Calculated properties

crystal; system; theory; remark; result
reaction Rh(cod)(Cp)* → Rh(cyclo[CCHCHCHCH])(cod)* + H* on Rh(211); cod: 1,5-cyclooctadiene; rev-vdW-DF2; this method puts whole depositions too far uphill; energy of reaction with all species adsorbed separately -1.13 eV
clean (111) facet of Cu; "reaction RuO4 → RuO3* + O* at a full inhibitor layer of ethanol (bound by EtOH → C2H5O* + ½ H2; 4.7 per nm²), surface cell area 1.48 nm²"; rev-vdW-DF2//r2SCAN+rVV10; "not checked against measurements; the inhibitors move aside, over an unknown barrier"; E(adsorbed products) − E(separated reactants) -2.07 eV
the reaction HF* + O* → OH* + F* on Ir(111); -; r2SCAN+rVV10//rev-vdW-DF2; not checked against measurements; energy of reaction with all species adsorbed separately 0.05 eV
bond-breaking step that turns adsorbed CH₂OH into adsorbed CHOH plus hydrogen adatom on Al/Sc-terminated Al₃Sc(111); -; r2SCAN+rVV10//rev-vdW-DF2; not checked against measurements; energy of reaction with all species adsorbed separately -0.17 eV
cyclo[C(C(CH₂)(CH₃))CH(O)CHC(CH₂)CHCH]_ad → cyclo[C(C(CH₂)₂)CH(O)CHC(CH₂)CHCH]_ad + H_ad on the (0001) surface of Ru; -; r2SCAN+rVV10//rev-vdW-DF2; not checked against measurements; energy of reaction with all species adsorbed separately -0.71 eV
surface reaction cyclo[CCHCHCHCHCH](a) → CHCHCHCHCCH(a) on the Mo(111) facet; -; optB88-vdW//rev-vdW-DF2; not checked against measurements; energy of reaction with all species adsorbed separately -0.41 eV
SiCl₄* → SiCl₃* + Cl* on Co(0001); -; r2SCAN+rVV10//rev-vdW-DF2; not checked against measurements; energy of reaction with all species adsorbed separately -1.92 eV
otherwise H-covered Si(110); "reaction SiH2CH3* + H* → SiH2* + CH4(g) (elimination from an adsorbed fragment; the group's CH3 leaves with the other site's H) at two bonded surface atoms (Si-SiH2CH3 and Si-H), 1.25 nm² cell"; r2SCAN+rVV10; "not checked against measurements; other bonds change too; the path's product lies well above the lowest"; "energy of reaction including desorption of the gaseous product 2.34 eV; energy of desorption of the volatile reaction product 0.14 eV"
process MoO(NH₂)(a) → Mo(NH)(OH)(a) on a β-Mo₂N(001) slab terminated by Mo/N; -; rev-vdW-DF2; this method puts whole depositions too far uphill; energy of reaction with all species adsorbed separately 0.60 eV
surface reaction CH₂OH* → CHOH* + H* on the Si-terminated MnP-type RhSi(011) surface (axes b < a < c); -; rev-vdW-DF2; not checked against measurements; energy of reaction with all species adsorbed separately 0.37 eV
amorphous Si₃N₄ film surface with NH₂ and NH site densities of 4.3 and 4.3 nm⁻², respectively; "reaction [CH3O3S]* + HfCl4 → Cl* + [CH3O3S]HfCl3 at a full inhibitor layer of methanesulfonic acid (bound by MeSO3H + NH2* → CH3SO3* + NH3; 3.4 per nm²), surface cell area 1.16 nm²"; optB88-vdW//r2SCAN+rVV10; "not checked against measurements; its edge-sharing tetrahedra may be unusually reactive; one patch of a glass that a learned potential made; the slab has a lower form"; "E(adsorbed products) − E(separated reactants) -0.58 eV; net reaction energy with reactants and products at infinite separation 0.52 eV"
conversion of adsorbed AlH(CH₃)₂F and adsorbed IrF₅ into adsorbed Ir(CH₃)F₅ and adsorbed AlH(CH₃)F on Al/Ir-terminated IrAl(110); -; r2SCAN+rVV10//rev-vdW-DF2; "this method puts whole depositions too far uphill; a bond is so stretched that an adsorbate may be little more than its pieces"; energy of reaction with all species adsorbed separately 0.87 eV